Q: What does HSE06 hybrid DFT give for Al substituting for Ge (next to 1 Si and 3 Sn) in Sn7Ge2Si5 (space group R3m) (1 in 6)?
A: The DOS within ~0.4 eV of EF is 0.086 states/eV per atom.

Q: What does HSE06 hybrid DFT give for the Bi_Y defect in YB6 (space group Pm-3m, #221) (1-in-8 replacement)?
A: The DOS within ~0.4 eV of EF is 0.161 states/eV per atom.

Q: What does OFR2 give for Sn3Pd12Nb (space group P4/mmm, #123)?
A: The DOS within ~0.4 eV of EF is 0.378 states/eV per atom.

Q: What does GFN1-xTB (tight binding) give for the Ga_Ge defect (site 7 of 7) in Ge7Si5C2 (space group R3m, #160) (1-in-21 replacement)?
A: The DOS within ~0.4 eV of EF is 0.132 states/eV per atom.

Q: What does GGA-PBEsol give for Pt substituting for Cu (site 1 of 2) in Cu3SbS4 (space group Pmn21) (1 in 12)?
A: The DOS within ~0.4 eV of EF is 0.415 states/eV per atom.

Q: What does r2SCAN meta-GGA give for Zr6MnS2 (space group P31m)?
A: The DOS within ~0.4 eV of EF is 0.678 states/eV per atom, the spin polarisation in the vicinity of the Fermi level is -4.36 % and the largest local magnetic moment (spin contribution) is 1.880 μB.

Task: estimate the GGA-PBEsol result for Pd4HgSr2Sb3 (space group P-4m2, #115).
Answer: DOS within ~0.4 eV of EF 0.456 states/eV per atom

Q: What does GGA-PBEsol give for Ca4MnCoTa2O12 (space group P-1)?
A: The DOS within ~0.4 eV of EF is 0.164 states/eV per atom, the spin polarisation in the vicinity of the Fermi level is 48.56 % and the largest local magnetic moment (spin contribution) is 3.084 μB.

Q: What does HSE06 hybrid DFT give for the Ni_Ir defect (site 1 of 3) in CoIr4Y2Si3 (space group P-4m2, #115) (1-in-16 replacement)?
A: The DOS within ~0.4 eV of EF is 0.391 states/eV per atom, the spin polarisation in the vicinity of the Fermi level is -3.56 %, the total spin moment ms of the cell is 8.61 μB and the largest local magnetic moment (spin contribution) is 2.225 μB.

Task: estimate the r2SCAN meta-GGA result for the Fe_Pt defect in Cu3Au-type Cu3Pt (1-in-8 replacement).
Answer: DOS within ~0.4 eV of EF 0.439 states/eV per atom, spin polarisation in the vicinity of the Fermi level -24.41 %, total spin moment ms of the cell 3.571 μB and largest local magnetic moment (spin contribution) 3.272 μB

Task: estimate the mBEEF result for the neutral H_i defect in ZrHf3N2 (space group C2/m, #12) (supercell size: 36 atoms).
Answer: DOS within ~0.4 eV of EF 0.597 states/eV per atom

Task: estimate the HSE06 hybrid DFT result for Ga4Zn3Sr2Si (space group P-4m2, #115).
Answer: DOS within ~0.4 eV of EF 0.278 states/eV per atom

Task: estimate the r2SCAN meta-GGA result for ZnPd6Zr (space group P4/mmm, #123).
Answer: DOS within ~0.4 eV of EF 0.578 states/eV per atom

Q: What does rev-vdW-DF2 give for Si3C4 (space group Imm2)?
A: The DOS within ~0.4 eV of EF is 0.109 states/eV per atom.

Task: estimate the DFT-LDA result for Cd substituting for Ga (12-fold site) in CaPtGa5 (space group P4/mmm) (1 in 20).
Answer: DOS within ~0.4 eV of EF 0.309 states/eV per atom

Task: estimate the HSEsol result for the Mo_W defect in D1a Ni4W (16.7% Mo doping).
Answer: DOS within ~0.4 eV of EF 0.539 states/eV per atom

Q: What does GGA-PBEsol give for Sn substituting for Bi in Pd2BiO4 (space group P-1) (1 in 4)?
A: The DOS within ~0.4 eV of EF is 0.225 states/eV per atom.

Q: What does HSE06 hybrid DFT give for the neutral V_Cu defect (site 1 of 3) in Cu5Rh3 (space group R-3m, #166) (supercell size: 32 atoms)?
A: The DOS within ~0.4 eV of EF is 0.635 states/eV per atom.

Task: estimate the WC result for PdAu6 (space group P4/mmm).
Answer: DOS within ~0.4 eV of EF 0.289 states/eV per atom

Q: What does OFR2 give for the neutral O_i defect in Co14FeGe (space group P4/mmm, #123) (supercell size: 32 atoms)?
A: The DOS within ~0.4 eV of EF is 1.006 states/eV per atom, the spin polarisation in the vicinity of the Fermi level is -56.99 %, the total spin moment ms of the cell is 48.05 μB and the largest local magnetic moment (spin contribution) is 2.561 μB.

Q: What does r2SCAN+SOC give for a neutral Pt vacancy (site 2 of 6) in Pt3Ag2 (space group P1) (30-atom cell)?
A: The DOS within ~0.4 eV of EF is 0.768 states/eV per atom.

Task: estimate the HSE06 hybrid DFT result for the W_V defect in AlCr2VB4 (space group Pmmm, #47) (1-in-4 replacement).
Answer: DOS within ~0.4 eV of EF 0.248 states/eV per atom

Task: estimate the r2SCAN meta-GGA result for the Ta_Nb defect in MoW6Nb (space group P4/mmm, #123) (1-in-4 replacement).
Answer: DOS within ~0.4 eV of EF 0.392 states/eV per atom

Q: What does HSE06 hybrid DFT give for a neutral C vacancy (site 1 of 2) in Ta5C2N3 (space group Cm) (30-atom cell)?
A: The DOS within ~0.4 eV of EF is 0.349 states/eV per atom.

Task: estimate the HSE06 hybrid DFT result for V5W3Pd4 (space group I4mm).
Answer: DOS within ~0.4 eV of EF 0.497 states/eV per atom and energy of mixing ΔE_mix (reference states: V2Pd and W2Pd, both in space group P4/nmm) 22.74 meV/atom

Task: estimate the GGA-PBEsol result for the As_Sn defect (site 4 of 6) in Sn3InCuAu (space group P3m1, #156) (1-in-18 replacement).
Answer: DOS within ~0.4 eV of EF 0.399 states/eV per atom

Q: What does GGA-PBEsol give for GaMnGe (space group P4/nmm, #129)?
A: The DOS within ~0.4 eV of EF is 0.590 states/eV per atom, the spin polarisation in the vicinity of the Fermi level is -39.12 % and the largest local magnetic moment (spin contribution) is 1.787 μB.
Measurements on it find an ordered moment of 1.66 μB (Cu2Sb type, for Mn, M(I) site).

Task: estimate the mBEEF result for the neutral Ag_Pt defect (site 3 of 4) in AgPt9V2 (space group P4/mmm, #123) (supercell size: 24 atoms).
Answer: DOS within ~0.4 eV of EF 0.854 states/eV per atom, spin polarisation in the vicinity of the Fermi level 27.88 %, total spin moment ms of the cell 4.647 μB and largest local magnetic moment (spin contribution) 1.676 μB

Task: estimate the rMS-RPBEl result for W substituting for Ni in Ni (space group Fm-3m) (12.5% W).
Answer: DOS within ~0.4 eV of EF 1.056 states/eV per atom, spin polarisation in the vicinity of the Fermi level -28.02 %, total spin moment ms of the cell 1.657 μB and largest local magnetic moment (spin contribution) 0.879 μB

Task: estimate the r2SCAN meta-GGA result for the neutral Ni_Co defect in Ni3CoZr2Si4 (space group P-4m2, #115) (supercell size: 40 atoms).
Answer: DOS within ~0.4 eV of EF 0.360 states/eV per atom, spin polarisation in the vicinity of the Fermi level 6.65 %, total spin moment ms of the cell 3.876 μB and largest local magnetic moment (spin contribution) 1.104 μB

Q: What does HSEsol give for neutral vanadium on the Ti site (site 3 of 3) in VTi3HfN5 (space group Cm, #8) (supercell size: 30 atoms)?
A: The DOS within ~0.4 eV of EF is 0.263 states/eV per atom.

Q: What does GGA-PBEsol give for the Al_Zn defect in Ga2ZnTi5 (space group C2/m, #12) (1-in-4 replacement)?
A: The DOS within ~0.4 eV of EF is 0.952 states/eV per atom.